{"compound": "substitutional Fe on the B site (Fe_B) in freestanding monolayer h-BN", "method": "HSE06 hybrid DFT", "remark": "such sites, shapes and spins missed their lab check", "minimum Fe–N distance for defect charge +1 [angstrom]": 1.73, "net atomic charge of Fe from Bader analysis, charge state +1 [e]": 1.40, "total spin moment, charge state 0 [μB]": 5, "minimum Fe–N distance for defect charge 0 [angstrom]": 1.83, "net atomic charge of Fe from Bader analysis, charge state 0 [e]": 1.53, "total spin moment, charge state -1 [μB]": 4}